{"compound": "rubidium silver selenide RbAg3Se2", "space_group": "No. 164", "system": "neutral selenium self-interstitial, 36-atom supercell, referenced to the pure elements", "method": "DFT-r2SCAN", "formation energy [eV]": 0.89}